DFT results

According to GGA-PBEsol, ordered Hg0.75Zn0.25Se0.25S0.25Te0.5 (Cm, no. 8) has a volume of 28.8 Å³ per atom.